Computed values

Au2Zn in No. 36; HISS; average DOS within approximately ±0.2 eV of the Fermi level: 0.220 states/eV per atom
CaLuRh2 in No. 65; DFT-r2SCAN; average DOS within approximately ±0.4 eV of the Fermi level: 0.347 states/eV per atom; frequency of the highest optical mode at Γ in the computed cell: 234.0 cm-1
AsMgPSn in No. 9; DFT (LDA); V/N: 26 Å3/atom
ordered Mg0.25Hg0.75Te in No. 215; DFT-r2SCAN; lowest optical phonon frequency at Γ (imaginary shown as negative): 14.27 cm-1; orientation-averaged phonon thermal conductivity at 300 K: 0.912 W m⁻¹ K⁻¹; isotopically pure lattice thermal conductivity κ_pure at 300 K, averaged over x, y and z: 0.913 W m⁻¹ K⁻¹
HgNiSi2Y in No. 119; DFT-HSE06; average DOS within approximately ±0.2 eV of the Fermi level: 0.190 states/eV per atom; isotropic shear modulus μ (Hill approximation): 57.28 GPa; Young's modulus (Voigt–Reuss–Hill average): 147.8 GPa; elastic tensor component C11: 177.4 GPa; elastic tensor component C12: 77.48 GPa; elastic tensor component C13: 84.97 GPa
Al2SiTe in No. 122; DFT-PBEsol (remark: without LO-TO splitting); highest-frequency Γ mode without LO–TO splitting: 464 cm-1
Sb4V in No. 15; PET-OMat-S (machine-learned potential); formation energy: 0.1 eV atom⁻¹
AgAu5Cd2 in No. 139; HISS; V/N: 18 Å3/atom
In3Al2As5 in Imm2; sX-LDA; calculated E_gap: 0.9 eV
Br2ClInSr in No. 11; r2SCAN-L; direction-averaged hole mass mh (harmonic mean): 5.136 m_0
CdHg4Mg2S7 in No. 160; r2SCAN+D4+SOC; V/N: 25 Å3/atom
Al2RhZr in No. 63; DFT-r2SCAN; electron-phonon coupling constant λ: 0.476; electron mean free path at 300 K: 4.824 nm